Formula	System	Theory	Remark	Result
pristine monoclinic ZrO2(-111)	C atom (bonded to 2 O and C, and to O of the surface) of intact adsorbed CF3COOH, adsorbate coverage of 0.75 per nm²	r2SCAN+rVV10	at best metastable, as a reacted form is lower; a bond of the surface opens	shortest C–O bond 1.31 Å; longest C–O bond 1.47 Å; C-C bond distance 1.55 Å; distance from adsorbate C to the bonded surface O atom 1.40 Å; vertical position with respect to the top non-H surface atom prior to adsorption 0.9 Å
bare monoclinic HfO2(-111)	C atom (in C2F3O2; bonded to 2 O and C) of reacted CF3COOH (split into C2F3O2 (on Hf) and H (on O)), coverage 0.76 per nm²	r2SCAN+rVV10	other products may be lower	shortest C–O bond 1.24 Å; longest C–O bond 1.26 Å; C-C bond distance 1.55 Å; vertical position with respect to the top non-H surface atom prior to adsorption 1.3 Å